{"compound": "InP", "system": "Si–C defect pair (Si(In)–C(P)), charge 0, C3v symmetry, local vibrational mode: the 3rd highest of 6 found about its light atoms, 2-fold degenerate", "method": "PBEsol at r2SCAN's lattice", "remark": "further local modes may be missing", "harmonic vibrational frequency (64-site supercell, single k-point) [cm^-1]": 355}